DFT results

DFT-r2SCAN gives a dilute Ru solute in Ta3W in Immm a heat of solution of Ru on W's site of -1.31 eV, a heat of solution of Ru on W's site at saturation of 0.01 eV, a change of volume by one atom of Ru on W's site of -3.1 Å³ and a binding energy of Ru on W's site with a vacancy of 0.30 eV.